compound; space group; method; computed band gap [eV]
Ca2Pd2Ga; Fdd2; HSEsol; 0.00
LiPd2; Fd-3m; HSE; 0.00